First-principles data

| Compound | Space group | Case | Functional | Remark | Result |
|---|---|---|---|---|---|
| monoclinic ordered GaP0.375As0.375Sb0.25 | Pm, #6 | neutral vacant phosphorus site (site 3 of 3), 32 atoms per supercell | r2SCAN | - | theoretical energy gap between occupied and unoccupied states 0.000 eV |
| monoclinic ordered GaSe0.25S0.75 | Cm, #8 | - | PBEsol+D3(BJ) | doubtful: it includes the strain energy of another functional's geometry | formation energy per atom -0.69 eV atom⁻¹ |
| monoclinic ordered SnS0.5Se1.5 | Pm, #6 | neutral tin-on-selenium antisite defect (site 2 of 3), pure-element reservoirs, 24-atom supercell | PET-OMat-S+D3(BJ) (machine-learned potential) | - | E_form 0.91 eV |
| hexagonal ThNiIn | P-62m, #189 | (10-10) face, 18.8 Å thick layer | r2SCAN+rVV10 | - | WF 3.17 eV |
| Lu2Co3Ru3B4 | Cmmm | - | MACE-MPA-0 (machine-learned potential) | doubtful: the cell and its end members may not have kept one structure | energy relative to the composition-weighted average of LuCo3B2 and LuRu3B2 in their P6/mmm forms 16.03 meV atom⁻¹ |
| tetragonal GaSb | P4/mmm, #123 | (110) face, 5.8 Å thick layer | PBE | doubtful | D(E) averaged from about 0.2 eV below to about 0.2 eV above E_F 0.353 states/eV per atom |
| Si3C | P-4m2 | O substituting for C, 1 in 8 | GFN1-xTB (tight binding) | - | D(E) averaged from about 0.4 eV below to about 0.4 eV above E_F 0.078 states/eV per atom |
| antiperovskite Sc3AlC | Pm-3m | - | optB88-vdW | - | D(E) averaged from about 0.4 eV below to about 0.4 eV above E_F 0.419 states/eV per atom |